{"formula": "BaCaMnCoO₅", "sg": "No. 139", "case": "uniaxial strain ∥ [001]: +2%", "xc": "DFT (r2SCAN)", "mean transverse strain [%]": -0.160}
{"formula": "β-Mo₂N", "case": "uniaxial strain ∥ [110]: +1.6%", "xc": "DFT (r2SCAN)", "mean transverse strain [%]": -0.490}